Calculated properties

[r²SCAN+rVV10] Cu(IO3)2·2H2O [P2_1/c]: Bader volume averaged over Cu sites = 9.4 Å^3, Bader volume averaged over H sites = 1.4 Å^3, Bader volume averaged over I sites = 16.5 Å^3, Bader volume averaged over O sites = 15.1 Å^3
[r²SCAN] SrNiSnGe2 [I4mm] (remark: metallic, and in good metals electrons carry most of the heat): Wiedemann–Franz estimate of κe at T = 300 K = 40 W/(m K), bulk-to-shear modulus ratio = 2.17, longitudinal sound velocity vL = 4.33 km s⁻¹, transverse elastic wave velocity vt = 2.32 km s⁻¹, Debye-averaged speed of sound = 2.59 km s⁻¹, characteristic Debye temperature Θ = 280 K, minimum lattice contribution to the thermal conductivity = 0.66 W/(m K)
[r²SCAN+rVV10] Cs2HgAlBr5 [I4mm]: Bader volume averaged over Cs sites = 36.7 Å^3, Bader volume averaged over Hg sites = 38.7 Å^3, Bader volume averaged over Al sites = 5.3 Å^3, Bader volume averaged over Br sites = 37.1 Å^3
[r²SCAN+U] PbCu3V2O8Cl2 [Ibam]: mean atoms-in-molecules (AIM) charge on Pb = 1.46 e, mean atoms-in-molecules (AIM) charge on Cu = 1.27 e, mean atoms-in-molecules (AIM) charge on V = 2.29 e, mean atoms-in-molecules (AIM) charge on O = -1.06 e, mean atoms-in-molecules (AIM) charge on Cl = -0.71 e
[r²SCAN] Zr2CoRu [Fm-3m]: N_4d(EF) of Zr in states/(eV·Zr atom) = 0.46, N_3d(EF) of Co in states/(eV·Co atom) = 0.18, N_4d(EF) of Ru in states/(eV·Ru atom) = 0.18
[r²SCAN+rVV10] La2AuSb4 [P-4m2], Mössbauer hyperfine parameters of 121Sb: site-averaged isomer shift δIS (rel. to InSb) = -0.45 mm/s
[r²SCAN] Sc8CO3S3 [R-3m]: worst-axis ρ0λ = 38.8 ×10⁻¹⁶ Ω m²
[r²SCAN+rVV10 shifted to the HSE06 gap] KHI [R3m]: direct absorption onset at α = 1 μm⁻¹ = 5.49 eV, calculated energy difference ΔE (absorption onset minus band gap) = 0.00 eV, direct absorption onset at α = 10 μm⁻¹ = 5.81 eV, direct contribution to the absorption coefficient at 589 nm = 0.00 per μm, ideal solar cell efficiency for a 0.5 μm thick absorber with direct absorption only = 0.0 %